| compound | space group | system | functional | result |
|---|---|---|---|---|
| MnFe5CoGe | #10 | P2/m order with 29% unlike pairs | GGA-PBEsol | formation energy -0.04 eV/atom |
| Ba4Co2AuZn | #187 | on the lattice of Ba4Rh2AuZn | GGA-PBEsol | density of states within about 0.2 eV of the Fermi level 1.118 states/eV per atom; spin polarisation near the Fermi level -24.04 %; largest spin moment on one atom 1.167 μB |